rhombohedral Os2Cs2O9 (R-3m, rhombohedral)
functional: r²SCAN
average volume per atom: 21 Å³/atom

Y2Mn4O7 (C2/m)
functional: r2SCAN+U
magnetic moment: 0.0 μ_B/atom

MgAl2SiAs4 (Cmc21)
functional: r²SCAN
formation energy per atom: -0.5 eV atom⁻¹

monoclinic Pt13Pd2U2Th3 (C2/m, monoclinic)
functional: r2SCAN+rVV10
formation energy per atom: -1.0 eV atom⁻¹

monoclinic BeP2N4 (P21/m, monoclinic)
functional: GGA-PBE
magnetic moment: 0.0 μ_B/atom

trigonal ZrLiCsF6 (P312, trigonal)
functional: r²SCAN
formation energy per atom: -3.7 eV atom⁻¹

monoclinic RuCrCl6 (P21/m, monoclinic)
functional: r2SCAN+U
formation energy per atom: -1.1 eV atom⁻¹

tetragonal PdNaKH2 (P4/nmm, tetragonal)
functional: HSE
magnetic moment: 0.0 μ_B/atom

hexagonal Na3P (P63/mmc)
functional: HSE
calculated band gap: 1.1 eV

tetragonal Zn6Pm (I4/mmm, tetragonal)
functional: r²SCAN
ρ_calc: 7.73 g/cc
DOS(E_F): 0.326 per eV per atom

tetragonal PtAgCs2Cl6 (P4/mmm, tetragonal)
functional: r2SCAN+rVV10
average volume per atom: 27 Å³/atom

orthorhombic LiClO4 (Cmcm, orthorhombic)
functional: r²SCAN
ρ_calc: 2.59 g/cc
formation energy ΔE_cp relative to the most competing phases: 65 meV per atom
cohesion energy: 3.02 eV atom⁻¹
experiment: LiClO4 (orthorhombic, Pnma): density 2.428 g/cm³

rhombohedral Cd4KSb3 (R-3m, rhombohedral)
functional: r2SCAN+rVV10
average volume per atom: 30 Å³/atom

orthorhombic Lu2TeO6 (P21212, orthorhombic)
functional: r2SCAN+rVV10
calculated E_g^dir: 3.94 eV

Bi2Si2O7 (P-1), start: r²SCAN
functional: G0W0 from r2SCAN
minimum direct gap from r²SCAN-based G₀W₀: 5.73 eV
minimum direct gap minus fundamental gap from G0W0 on top of r2SCAN: 0.08 eV

orthorhombic Mn2RaO4 (Cmmm, orthorhombic)
functional: r²SCAN
ρ_calc: 6.90 g/cc
formation energy ΔE_cp relative to the most competing phases: 261 meV per atom
cohesion energy: 4.87 eV atom⁻¹

monoclinic GeAs2Te4 (C2/m, monoclinic)
functional: r2SCAN+rVV10
formation energy per atom: 0.0 eV atom⁻¹

Np3Pt3Ga8 (Immm)
functional: r²SCAN
remark: the magnetic order is undecided
magnetic moment: 0.9 μ_B/atom

Cs3Cr2F12 (Cm)
functional: r2SCAN+U
ρ_calc: 3.43 g/cc
formation energy ΔE_cp relative to the most competing phases: 18 meV per atom
DOS(E_F): 0.61 per eV per atom

CsLi3Cl4 (P-62c)
functional: r²SCAN
average volume per atom: 30 Å³/atom

Li2MnH4 (Fd-3m)
functional: r²SCAN
average volume per atom: 9 Å³/atom

trigonal Mo2VRbO8 (P-3m1, trigonal)
functional: r2SCAN+U
ρ_calc: 3.60 g/cc
formation energy ΔE_cp relative to the most competing phases: 1 meV per atom

TiLuO3 perovskite
functional: r2SCAN+U+rVV10
average volume per atom: 11 Å³/atom

KNb3O4F2 (C2), no spin
functional: r²SCAN
formation energy per atom: -2.7 eV atom⁻¹